Calculated properties

r2SCAN with semicore states run on amorphous InGaZnO_x (In/Ga/Zn molar ratio 1/4/1), O atom (bonded to 3 Ga at 1.82 to 1.97 Å), quenched sample no. 8, free of defects (remark: such values missed their lab check; a learned potential made the glass) finished: nuclear quadrupole coupling constant C_Q of ¹⁷O = 4.05 MHz
LAK on r2SCAN geometries run on amorphous In-Ga oxide (In:Ga = 1:2), O atom (bonded to 1 In and 2 Ga; 2.65 Å from the defect) at interstitial H (charge +1; as a hydroxyl; nearest metals Ga at 2.2 Å, Ga at 2.4 Å, Ga at 2.7 Å, Ga at 2.7 Å and Ga at 2.8 Å) (remark: such values missed their lab check; a learned potential made the glass; includes a lasting rearrangement of the glass) finished: nuclear quadrupole coupling constant C_Q of ¹⁷O = 5.39 MHz
LAK on r2SCAN geometries run on a-InGaO (In:Ga = 2:1), O atom (bonded to 2 In and 1 Ga; 3.49 Å from the defect) at an O vacancy with one H 2.6 Å away (charge -1; as H on metal; the missing O was bonded to 2 In and 1 Ga; the metals nearest to the vacant site are In at 1.4 Å, In at 1.9 Å, Ga at 2.2 Å, In at 3.4 Å and In at 3.4 Å) (remark: such values missed their lab check; a learned potential made the glass; metals trap two of the electrons, and in HSE06 such forms are almost never as stable as charge +1) finished: nuclear quadrupole coupling constant C_Q of ¹⁷O = 5.48 MHz
LAK on r2SCAN geometries run on a-InGaZnO₄ at a low density of 5.53 g/cm³, O atom (bonded to 1 In, 2 Ga and 1 Zn; 2.90 Å from the defect) at two interstitial H from a split H2 (charge 0; as one H on metal and a hydroxyl; the metals nearest to either H are Zn at 1.6 Å, Ga at 2.4 Å, Zn at 2.5 Å, Ga at 2.6 Å and Zn at 2.7 Å) (remark: such values missed their lab check; a learned potential made the glass) finished: nuclear quadrupole coupling constant C_Q of ¹⁷O = -2.43 MHz